Simulation summary

Q: What does hybrid DFT (HSE06) give for NiHgKCl6 (space group C2)?
A: The calculated least direct gap is 0.66 eV and the calculated band gap with spin-orbit coupling is 0.56 eV.

Task: estimate the hybrid DFT (HSE06) result for CmBr3 (space group Cmcm).
Answer: calculated least direct gap 4.12 eV and calculated band gap with spin-orbit coupling 3.62 eV

Task: estimate the hybrid DFT (HSE06) result for Am2Cs3Cl8 (space group P-1).
Answer: calculated least direct gap 0.18 eV

Task: estimate the DFT (r2SCAN) result for WTbO4Br (space group P-1) (remark: 4f levels left out).
Answer: calculated least direct gap 3.19 eV, calculated band gap with spin-orbit coupling 2.86 eV and calculated least direct gap with spin-orbit coupling 3.11 eV

Task: estimate the hybrid DFT (HSE06) result for TmHo2Cs3Se6 (space group C2/m) (remark: 4f levels left out).
Answer: calculated least direct gap 3.06 eV

Q: What does hybrid DFT (HSE06) give for C10H12N4O5S2Zn (space group C2/c)?
A: The calculated least direct gap is 4.55 eV and the calculated band gap with spin-orbit coupling is 4.52 eV.

Task: estimate the hybrid DFT (HSE06) result for ordered Cs0.75K0.25F (space group Cmmm).
Answer: calculated least direct gap 7.27 eV and calculated band gap with spin-orbit coupling 7.10 eV

Q: What does DFT (r2SCAN) give for SrThP2O8 (space group C2)?
A: The calculated least direct gap is 5.55 eV and the calculated band gap with spin-orbit coupling is 5.33 eV.